[DFT (r2SCAN)] infinite-layer NiYO₂ (remark: doubtful): cell volume per atom = 11.5 Å³ per atom
[PET-OMat-S (machine-learned potential)] Mo₅Nb₄Ti (#123) (remark: without LO-TO splitting): highest-frequency Γ mode without LO–TO splitting = 261 cm⁻¹